TaNiRh [C2, No. 5] was studied in optPBE-vdW (remark: doubtful: the cell and its end members may not have kept one structure), where its excess enthalpy over a mechanical mixture of Immm TaRh2 and Immm TaNi2 equals -39.20 meV per atom.